First-principles data

crystal & system & functional & remark & result \\
\hline
reaction MoO2(acac)2* → MoO2(acac)* + acac* on Mo(110) precovered with 5.7 CH3 per nm² & 1.75 nm² cell, acac: acetylacetonate & harmonic transition-state theory on RPBE//rev-vdW-DF2 & only an estimate, as no saddle converged; may be too fast, as any rise to the separated fragments isn't counted & base-10 logarithm of the forward reaction rate constant in s⁻¹ at 200 °C -4.4; base-10 logarithm of the forward reaction rate constant in s⁻¹ at 300 °C -1.2; base-10 logarithm of the forward reaction rate constant in s⁻¹ at 400 °C 1.0; log10 of the reactive sticking coefficient at 300 °C, neglecting site blocking by the layer -22.2 \\
the reaction Rh(EtCp)(chd)* → Rh(cyclo[CH2CHCHCHCHCH])(EtCp)* + H* on Rh(111) precovered with 7.6 CO per nm² & 1.57 nm² cell, chd: 1,3-cyclohexadiene & harmonic transition-state theory on r2SCAN+rVV10//rev-vdW-DF2 & the same calculation in rev-vdW-DF2 missed its lab check on clean surfaces' barriers; the slab's lower magnetic state isn't used; may be too fast, as any rise to the separated fragments isn't counted & base-10 logarithm of the forward reaction rate constant in s⁻¹ at 200 °C 3.9; base-10 logarithm of the forward reaction rate constant in s⁻¹ at 300 °C 5.5; base-10 logarithm of the forward reaction rate constant in s⁻¹ at 400 °C 6.7 \\
conversion of adsorbed CH3C(CH2)(CH3)NH2 and adsorbed oxygen into adsorbed CH3C(CH)(CH3)NH2 and adsorbed OH on W(110) & - & harmonic transition-state theory on r2SCAN+rVV10//rev-vdW-DF2 & the same calculation in rev-vdW-DF2 missed its lab check on barriers & log10 of the forward rate constant in s⁻¹ at 200 °C, per site at unit coverages -0.6; log10 of the forward rate constant in s⁻¹ at 300 °C, per site at unit coverages 1.8; log10 of the forward rate constant in s⁻¹ at 400 °C, per site at unit coverages 3.5; log₁₀(k_−1/s⁻¹), reverse step, per site with θ = 1 for each reacting adsorbate, T = 300 °C 5.8 \\
the reaction cyclo[CH2CH2CH2CHCH]* → cyclo[CH2CH2CHCHCH]* + H* on Al/Cu-terminated η2-CuAl(001) (axes b < c < a) & - & harmonic transition-state theory on rev-vdW-DF2 & this method missed its lab check on barriers & base-10 logarithm of the forward reaction rate constant in s⁻¹ at 200 °C 3.1; base-10 logarithm of the forward reaction rate constant in s⁻¹ at 300 °C 4.9; base-10 logarithm of the forward reaction rate constant in s⁻¹ at 400 °C 6.1; log₁₀(k_−1/s⁻¹), reverse step, per site with θ = 1 for each reacting adsorbate, T = 300 °C 6.5; log10 of the fraction of gas-phase collisions with the surface that lead to reaction at 300 °C -1.7 \\
splitting of H2* into 2 H* on Si-terminated TaSi2(10-12) with Cl precoverage of 9.2 per nm² & 1.53 nm² of surface per periodic cell & harmonic transition-state theory on rev-vdW-DF2 & this method missed its lab check on clean surfaces' barriers; the surface itself rearranges; the layer rearranges into a lower form than its reference; the layer has a lower arrangement that the search missed; counts from the reactant's rearranged layer; the top may be too high, as its layer is in a higher form than the reactant's; may include a further rebuilding of the surface; the layer is metastable; getting through the layer probably has a higher barrier & base-10 logarithm of the forward reaction rate constant in s⁻¹ at 200 °C 4.8; base-10 logarithm of the forward reaction rate constant in s⁻¹ at 300 °C 5.6; base-10 logarithm of the forward reaction rate constant in s⁻¹ at 400 °C 6.1 \\
formation of cyclo[CH(SiH)CHCHCHCH]* and H* from cyclo[CH(SiH2)CHCHCHCH]* on the Ti5Si3(0001) facet with Si/Ti termination & - & harmonic transition-state theory on rev-vdW-DF2 & this method missed its lab check on barriers; the program warned about an electronic state; the barrier may be too low, as DFT didn't follow the whole path & base-10 logarithm of the forward reaction rate constant in s⁻¹ at 200 °C 6.8; base-10 logarithm of the forward reaction rate constant in s⁻¹ at 300 °C 8.0; base-10 logarithm of the forward reaction rate constant in s⁻¹ at 400 °C 8.9; log₁₀(k_−1/s⁻¹), reverse step, per site with θ = 1 for each reacting adsorbate, T = 300 °C 1.5 \\
the reaction Al(CH3)F2* → Al(CH3)F* + F* on Al-terminated NiAl(100) & - & harmonic transition-state theory on r2SCAN+rVV10//rev-vdW-DF2 & the same calculation in rev-vdW-DF2 missed its lab check on barriers & base-10 logarithm of the forward reaction rate constant in s⁻¹ at 200 °C 7.2; base-10 logarithm of the forward reaction rate constant in s⁻¹ at 300 °C 8.2; base-10 logarithm of the forward reaction rate constant in s⁻¹ at 400 °C 8.9; log₁₀(k_−1/s⁻¹), reverse step, per site with θ = 1 for each reacting adsorbate, T = 300 °C 9.1; log10 of the fraction of gas-phase collisions with the surface that lead to reaction at 300 °C 0.0 \\
reaction Ir(C2H4)2(acac)* → Ir(CH3C(O)CC(CH3)O)(C2H4)2* + H* on Ir(111) precovered with 11.2 Al per nm² & 1.61 nm² cell, acac: acetylacetonate & harmonic transition-state theory on optB88-vdW//rev-vdW-DF2 & the same calculation in rev-vdW-DF2 missed its lab check on clean surfaces' barriers; the surface itself rearranges; an adsorbed state may be short-lived; the barrier may be too high, as the path starts above the reactants' lowest state; the search may have missed a lower arrangement of the layer; may be too fast, as any rise to the separated fragments isn't counted & base-10 logarithm of the forward reaction rate constant in s⁻¹ at 200 °C -4.8; base-10 logarithm of the forward reaction rate constant in s⁻¹ at 300 °C -1.4; base-10 logarithm of the forward reaction rate constant in s⁻¹ at 400 °C 1.0 \\
elementary reaction Si3H8* → SiH3SiH2SiH2* + H* on Si-terminated WSi2(112) (tetragonal phase) at a preadsorbed Si coverage of 14.5 nm⁻² & 1.24 nm² of surface per periodic cell & harmonic transition-state theory on RPBE//rev-vdW-DF2 & the surface itself rearranges; the layer rearranges into a lower form than its reference; an adsorbed state may be short-lived; the barrier may be far too high, as the path may not begin at the reactant's lowest pose; the search may have missed a lower arrangement of the layer; the reactant is unbound in this method, so this means little & base-10 logarithm of the forward reaction rate constant in s⁻¹ at 200 °C 5.6; base-10 logarithm of the forward reaction rate constant in s⁻¹ at 300 °C 6.6; base-10 logarithm of the forward reaction rate constant in s⁻¹ at 400 °C 7.4 \\
surface reaction (CH3)2NNH2(ads) → N(CH3)2(ads) + NH2(ads) on CO-covered Ru(0001) (9.8 CO per nm²) & 1.02 nm² of surface per periodic cell & harmonic transition-state theory on optB88-vdW//rev-vdW-DF2 & the same calculation in rev-vdW-DF2 missed its lab check on clean surfaces' barriers; the layer rearranges into a higher form than its reference, and a lower one may exist; may be too fast, as any rise to the separated fragments isn't counted & base-10 logarithm of the forward reaction rate constant in s⁻¹ at 200 °C 3.9; base-10 logarithm of the forward reaction rate constant in s⁻¹ at 300 °C 5.6; base-10 logarithm of the forward reaction rate constant in s⁻¹ at 400 °C 6.8 \\
reaction Ta(NH3)Cp(CO)2* → Ta(NH2)Cp(CO)2* + H* on N-terminated ε-TaN(10-11) & - & harmonic transition-state theory on r2SCAN+rVV10//rev-vdW-DF2 & the same calculation in rev-vdW-DF2 missed its lab check on barriers; a bond is so stretched that an adsorbate may be little more than its pieces; a pose with a barely broken bond is lower & base-10 logarithm of the forward reaction rate constant in s⁻¹ at 200 °C 6.3; base-10 logarithm of the forward reaction rate constant in s⁻¹ at 300 °C 7.4; base-10 logarithm of the forward reaction rate constant in s⁻¹ at 400 °C 8.1 \\
CH3CH2C* → CH3CHC* + H* on the Si/Ti-terminated C54-TiSi2(131) surface (lattice parameters a < b < c) & - & harmonic transition-state theory on RPBE//rev-vdW-DF2 & - & base-10 logarithm of the forward reaction rate constant in s⁻¹ at 200 °C 8.5; base-10 logarithm of the forward reaction rate constant in s⁻¹ at 300 °C 9.4; base-10 logarithm of the forward reaction rate constant in s⁻¹ at 400 °C 10.0; log₁₀(k_−1/s⁻¹), reverse step, per site with θ = 1 for each reacting adsorbate, T = 300 °C 9.3 \\
SiH3Cl(ads) → SiH2Cl(ads) + H(ads) on Si-terminated Mo3Si(110), CO-precovered at 3.0 nm⁻² & 1.35 nm² of surface per periodic cell & harmonic transition-state theory on optB88-vdW//rev-vdW-DF2 & the same calculation in rev-vdW-DF2 missed its lab check on clean surfaces' barriers & base-10 logarithm of the forward reaction rate constant in s⁻¹ at 200 °C 11.1; base-10 logarithm of the forward reaction rate constant in s⁻¹ at 300 °C 11.5; base-10 logarithm of the forward reaction rate constant in s⁻¹ at 400 °C 11.8; log10 of the reactive sticking coefficient at 300 °C, neglecting site blocking by the layer 0.0 \\
the reaction ScCp2Cl* + SiCl3* → ScCp2* + SiCl4* on Sc/Si-terminated ScSi(010) (axes c < a < b) & - & harmonic transition-state theory on r2SCAN+rVV10//rev-vdW-DF2 & the same calculation in rev-vdW-DF2 missed its lab check on barriers; the path's real top is probably higher; only an estimate, as no saddle converged; a reactant or product has no intact minimum & log10 of the forward rate constant in s⁻¹ at 200 °C, per site at unit coverages -6.1; log10 of the forward rate constant in s⁻¹ at 300 °C, per site at unit coverages -2.9; log10 of the forward rate constant in s⁻¹ at 400 °C, per site at unit coverages -0.6 \\
reaction Si2Cl6* → SiCl2SiCl3* + Cl* on Si-terminated PtSi(011) (axes b < a < c) precovered with 15.8 Si per nm² & 1.58 nm² of surface per periodic cell & harmonic transition-state theory on RPBE//rev-vdW-DF2 & the search may have missed a lower arrangement of the layer; DFT didn't follow the whole path; may be too fast, as any rise to the separated fragments isn't counted; the reactant is unbound in this method, so this means little & base-10 logarithm of the forward reaction rate constant in s⁻¹ at 200 °C 3.5; base-10 logarithm of the forward reaction rate constant in s⁻¹ at 300 °C 5.0; base-10 logarithm of the forward reaction rate constant in s⁻¹ at 400 °C 6.1 \\
decomposition of chemisorbed or physisorbed Ti(CH3)Cl3 to surface-bound Ti(CH3)Cl2 and Cl on N/Ti-terminated TiN(100) & - & harmonic transition-state theory on RPBE//rev-vdW-DF2 & - & base-10 logarithm of the forward reaction rate constant in s⁻¹ at 200 °C 3.0; base-10 logarithm of the forward reaction rate constant in s⁻¹ at 300 °C 4.9; base-10 logarithm of the forward reaction rate constant in s⁻¹ at 400 °C 6.2; log₁₀(k_−1/s⁻¹), reverse step, per site with θ = 1 for each reacting adsorbate, T = 300 °C 8.6; log10 of the fraction of gas-phase collisions with the surface that lead to reaction at 300 °C -0.6 \\